DFT results

With DFT-LDA, we obtain for ordered Si₀.₅Ge₀.₅ (space group Cm) (uniaxially strained by +1.5% along [100]) a calculated band gap of 0.17 eV. In the lab, Si0.5Ge0.5 (alloy, amorphous) shows an optical gap of 1.43 eV (film, hydrogenated a-Si,Ge:H, about 50 at.% Ge, magnetron sputtered, Tauc plot).